First-principles data

1. gaseous SiCl3(O2CH), name: trichloro(formato)silane: G0W0@ωB97X-D3(BJ)//ωB97X-D3(BJ) (remark: not checked against measurements) ionisation energy of occupied level 14, counted from the highest, degenerate levels grouped 22.3 eV, ionisation energy of occupied level 15, counted from the highest, degenerate levels grouped 25.9 eV, ionisation energy of occupied level 16, counted from the highest, degenerate levels grouped 26.8 eV, ionisation energy of occupied level 17, counted from the highest, degenerate levels grouped 32.3 eV, ionisation energy of occupied level 18, counted from the highest, degenerate levels grouped 34.6 eV
2. gaseous SnCl3(OEt), name: trichloro(ethoxo)tin: G0W0@ωB97X-D3(BJ)//ωB97X-D3(BJ) (remark: not checked against measurements) ionisation energy of occupied level 14, counted from the highest, degenerate levels grouped 24.5 eV, ionisation energy of occupied level 15, counted from the highest, degenerate levels grouped 25.2 eV, ionisation energy of occupied level 16, counted from the highest, degenerate levels grouped 25.9 eV, ionisation energy of occupied level 17, counted from the highest, degenerate levels grouped 30.9 eV